DFT results

Within DFT-LDA, t-phase ZrO2 (P42/nmc) with 12.5% Gd (cation-site basis) and 3.12% compensating O vacancies (O-site basis) (clamped to the polar phase's (111) plane at +2% biaxial strain, in its own lowest orientation, one quasi-random Zr28Gd4O62 cell) (remark: the same calculation in r2SCAN+rVV10 missed its lab check; the tetragonal cell is distorted, and is tetragonal only on average) is found to have a mean static relative permittivity at constant strain of 35.7, a strain-clamped static relative permittivity normal to the film, c axis at about 55° to the normal of 25.9, a smallest principal component of the clamped static dielectric tensor of 25.4, an intermediate principal value of the clamped static dielectric tensor of 35.6 and a maximum principal static dielectric constant, strain-clamped of 46.1.
Y_Ti–H_i in anatase titanium(IV) oxide (charge 0, atom: O with 1 H at 0.97 Å, 2 Ti at 2.15 to 2.16 Å and 1 Y at 2.29 Å, 1.0 Å from the defect) was studied in DFT (r2SCAN), where its ground-state Bader charge of O equals -1.35 e and its change in O Bader charge relative to the perfect crystal equals -0.19 e.
the reaction CH3CH2I* → CH3CHI* + H* on Ir(111) was studied in harmonic transition-state theory on optB88-vdW//rev-vdW-DF2 (remark: the same calculation in rev-vdW-DF2 missed its lab check on barriers; a reactant or product has no intact minimum), where its log10 k_fwd (s⁻¹) at 200 °C equals 4.4, its log10 k_fwd (s⁻¹) at 300 °C equals 5.8, its log10 k_fwd (s⁻¹) at 400 °C equals 6.7 and its log10 of the reactive sticking probability at 300 °C equals -1.0.
A Si atom (in C8H11O2Si; bonded to 2 O and C, and to Si of the surface) of the adsorbed product of the step Si-H* + SiPh(OMe)3 → Si-SiPh(OMe)2* + MeOH on Si(100)-(2×1), with one H on each dimer atom (coverage 0.85 per nm²) was studied in r2SCAN on r2SCAN+rVV10 geometries (remark: the product may have lower forms), where its ground-state Bader charge of Si equals 2.36 e, its Bader charge of Si with the core hole (hole charge included) equals 1.74 e and its change in adsorbate Bader electron population from the ground state to the core-hole state (overestimates electron transfer) equals 0.82.
Within transition-state theory on HSE06-D3(BJ)//r2SCAN+rVV10, the reaction OH* + EtSH → SEt* + H2O (surface group's replacement) on hydroxylated m-HfO2(-111) (2.3 terminal OH nm⁻², 2.3 bridging OH nm⁻²) (1.31 nm² cell) (remark: not checked against measurements; the barrier may be largely the molecule's release from another site; the products lie above the transition state) is found to have a lg(k/s⁻¹), adsorbed state → TS, at 100 °C of 9.1, a lg(k/s⁻¹), adsorbed state → TS, at 200 °C of 9.9, a lg(k/s⁻¹), adsorbed state → TS, at 300 °C of 10.5 and a lg(k/s⁻¹), adsorbed state → TS, at 400 °C of 10.9.
the CdF⁺ + F + 2e⁻ channel in electron ionization of gaseous CdF2 was studied in CCSD(T)//ωB97X-D3(BJ) (remark: not checked against measurements), where its thermochemical onset at 0 K equals 13.46 eV.
the gas-phase dissociative ionization e⁻ + SiH2(SiMe3) → SiH(SiMe3)⁺ + H + 2 e⁻ was studied in PBE0-D3(BJ)//ωB97X-D3(BJ) (remark: not checked against measurements), where its thermochemical onset at 0 K equals 10.41 eV.
gaseous Fe(acac)2 (name: bis(acetylacetonato)iron) was studied in ωB97M-V without VV10//ωB97X-D3(BJ), where its dipole moment equals 0.01 D.